Simulation summary

gas-phase silylation Sc(Me-amd)Cp2 + SiH4 → Sc(Me-amd)(SiH3)Cp + CpH, Me-amd: N,N'-dimethylacetamidinate
functional: r²SCAN-D4//ωB97X-D3(BJ)
remark: not checked against measurements; the saddle lies below the separated products
singlet TS enthalpy relative to isolated reactants (T = 298 K): 155.9 kJ mol⁻¹

gas-phase reaction BBr3 + H2O2 → BBr2OOH + HBr
functional: CCSD(T)//ωB97X-D3(BJ)
remark: the same calculation in ωB97M-V missed its lab check on activation energies; its basis overbinds saddles with such heavy atoms, so the barrier is probably too low
singlet TS enthalpy relative to isolated reactants (T = 298 K): 41.0 kJ mol⁻¹

the gas-phase protolysis SiH2(OCH3)2 + H2 → SiH3OCH3 + CH3OH
functional: ωB97M-V//ωB97X-D3(BJ)
remark: this method missed its lab check on activation energies
singlet TS enthalpy relative to isolated reactants (T = 298 K): 212.6 kJ mol⁻¹

gas-phase ligand-exchange reaction MoF6 + GeH4 → MoHF5 + GeH3F
functional: ωB97M-V//ωB97X-D3(BJ)
remark: not checked against measurements
singlet TS enthalpy relative to isolated reactants (T = 298 K): 111.0 kJ mol⁻¹

gas-phase ligand-exchange reaction AlH(CH3)2 + SiF4 → AlH(CH3)F + SiF3CH3
functional: CCSD(T)//ωB97X-D3(BJ)
remark: not checked against measurements
singlet TS enthalpy relative to isolated reactants (T = 298 K): 38.4 kJ mol⁻¹

vapor-phase oxidative addition (OA) step Ir(CH2CHCH2)(CO)3 + CH3CH2I → Ir(CH2CHCH2)(C2H5)I(CO)3
functional: PW6B95-D3(BJ)//ωB97X-D3(BJ)
remark: the same calculation in ωB97M-V missed its lab check on activation energies; backside and radical paths weren't searched
singlet TS enthalpy relative to isolated reactants (T = 298 K): 157.4 kJ mol⁻¹

the gas-phase protolysis MoCl2F3 + HF → MoClF4 + HCl
functional: PBE0-D3(BJ)//ωB97X-D3(BJ)
remark: the same calculation in ωB97M-V missed its lab check on activation energies; the saddle lies below the separated products
activation enthalpy ΔH‡ at 298 K for the doublet pathway from isolated reactants: -3.8 kJ mol⁻¹

gas-phase reaction In(CH3)Cl2 + HCl → InCl3 + CH4
functional: ωB97M-V//ωB97X-D3(BJ)
remark: this method missed its lab check on activation energies
singlet TS enthalpy relative to isolated reactants (T = 298 K): 56.3 kJ mol⁻¹

oxygen atom transfer between NiCl2 and N2O to give NiOCl2 and N2 in the gas phase
functional: ωB97M-V//ωB97X-D3(BJ)
remark: this method missed its lab check on activation energies; a far lower saddle may exist
activation enthalpy at 298 K (from separated reactants, quintet path): 261.8 kJ/mol

the gas-phase protolysis WOCl4 + CH3C(O)OH → WO(CH3C(O)O)Cl3 + HCl
functional: CCSD(T)//ωB97X-D3(BJ)
remark: the same calculation in ωB97M-V missed its lab check on activation energies; its basis overbinds saddles with such heavy atoms, so the barrier is probably too low
singlet TS enthalpy relative to isolated reactants (T = 298 K): -19.0 kJ mol⁻¹

the gas-phase ligand exchange InH2(CH3) + SiH4 → InH3 + SiH3CH3
functional: ωB97M-V//ωB97X-D3(BJ)
remark: not checked against measurements
singlet TS enthalpy relative to isolated reactants (T = 298 K): 125.4 kJ mol⁻¹

gas-phase reaction RuHCl3 + H2 → RuH2Cl2 + HCl
functional: PW6B95-D3(BJ)//ωB97X-D3(BJ)
remark: the same calculation in ωB97M-V missed its lab check on activation energies; a ground state's spin is unsure
singlet TS enthalpy relative to isolated reactants (T = 298 K): 69.1 kJ mol⁻¹